DFT results

NaLiC₂O₄·8H₂O (P1̄, no. 2) by HSE -> calculated E_g (direct) 5.48 eV
Rh2SbTe6 (R-3) by r²SCAN -> crystal density 7.46 g cm⁻³, energy relative to competing phases 16 meV atom⁻¹, cohesive energy E_c 3.34 eV/atom, N(E_F) 0.27 per eV per atom
Sn₂NbSiS₆ (P1, no. 1) by r2SCAN+rVV10 -> crystal density 3.87 g cm⁻³, energy relative to competing phases 49 meV atom⁻¹, cohesive energy E_c 4.47 eV/atom, N(E_F) 0.19 per eV per atom
CoPtGa₂O₆ (Pnnm, no. 58) by r2SCAN+U -> crystal density 7.66 g cm⁻³, energy relative to competing phases 25 meV atom⁻¹
Na₂FeI₄ (Amm2, no. 38) by r2SCAN+U+rVV10, by a search for non-collinear orders -> total magnetization from a noncollinear calculation 0.00 μB per formula unit
SrCrN₂ (I4̄2d, no. 122) by r²SCAN -> E_form -0.85 eV/atom
KMnO4 (Pnma) by r²SCAN -> E_form -1.56 eV/atom [measured: formation enthalpy = -837.2 kJ/mol (298.15 K)]
Ge2IrO6 (P42/mnm) by r²SCAN -> E_form -1.48 eV/atom
YCoRu(101) (Imma, no. 74) by r²SCAN -> E_surf 2.04 J m-2
LiInF₄ (I4₁/a, no. 88) by r²SCAN -> crystal density 5.01 g cm⁻³, cohesive energy E_c 4.20 eV/atom
ilmenite-type ZnGeO₃ (R3̄, no. 148) by r²SCAN -> crystal density 6.24 g cm⁻³, energy relative to competing phases 16 meV atom⁻¹, cohesive energy E_c 4.50 eV/atom
BiNi2AlO6 (R3) by r2SCAN+U+rVV10 -> crystal density 7.15 g cm⁻³, energy relative to competing phases 43 meV atom⁻¹
CuMoO₃ (P1̄, no. 2) by r²SCAN -> crystal density 4.64 g cm⁻³, energy relative to competing phases 102 meV atom⁻¹, cohesive energy E_c 5.17 eV/atom
CuHfSnO₅ (P2₁, no. 4) by r2SCAN+rVV10 -> E_form -2.31 eV/atom
RbCuHfS₃(010) (Cmcm, no. 63) by r²SCAN -> ionisation energy 1.66 eV
La₂HfO₄ (I4/mmm, no. 139) by r²SCAN -> crystal density 7.38 g cm⁻³, energy relative to competing phases 133 meV atom⁻¹, cohesive energy E_c 7.01 eV/atom